Simulation summary

pristine Ta(110), surface Ta atom (bonded to 10 Ta, and to C of the adsorbate; level with the adsorbate-free surface's top heavy atom) beside the adsorbed product of the step Et* → CH2=CH2* + H* (earlier: Et is adsorbed alone), adsorption density 0.81 nm⁻² / r2SCAN+rVV10 (remark: the product may have lower forms) / minimum bond distance r$_{min}$(Ta–Ta): 2.79 Å / d$_{max}$(Ta–Ta): 3.33 Å / length of the Ta-C bond to the adsorbed species: 2.43 Å